- Sr3MgAs2F4 [R3m]: hybrid DFT (HSE06) calculated band gap 0.00 eV
- WRuIr<sub>2</sub>Pt [P2<sub>1</sub>/m, monoclinic]: DFT (r2SCAN) density 19.82 g/cm³, energy above competing phases 26 meV/atom, cohesive energy 7.12 eV/atom, states at Fermi level 0.64 per eV per atom
- TiRu<sub>2</sub>P<sub>3</sub> [Pnma, orthorhombic], nonmagnetic calculation: r2SCAN+rVV10 volume 14.3 Å³ per atom
- Mo<sub>2</sub>CoB<sub>2</sub> [P4/mbm, tetragonal], double counting: fixed, bands: r2scan, kelvin: 600: r2SCAN+DMFT at 600 K with a fixed double counting magnetic ions' share of the states at the poorer edge of the gap by DMFT, taken as 0 if there is no gap or a wide band sets it 0.00 %